Simulation summary

CdZn2O3 (space group #8), +2.25% uniaxial strain along [100], other dimensions held by DFT (PBE) => average nearest-neighbor distance 2.045 Å, distance from oxygen to the closest atom in its first coordination shell 1.978 Å, d_max from O to its first coordination shell 2.243 Å